DFT results

Formula	Theory	Remark	Chlorine-hydrogen distance in the activated complex (bond being broken) [Å]	TS imaginary mode frequency with a frozen slab (absolute value) [cm-1]	Q_ads^TS (Bader, net) [e]	Zero-point vibrational energy correction to the forward reaction barrier [eV]
the reaction HCl* → Cl* + H* on Al/Ru-terminated RuAl(110)	rev-vdW-DF2	the saddle is mainly another motion than the bond's breaking	1.32	244	0.00	-0.03